DFT results

r²SCAN+U predicts that monoclinic CoO$_{9}$V$_{3}$ (C2/c) has a magnetic moment of 0.00 μ_B/atom.

r²SCAN gives tetragonal Al$_{16}$La$_{3}$Nb$_{8}$Th (I4/mmm) a magnetic moment of 0.00 μ_B/atom.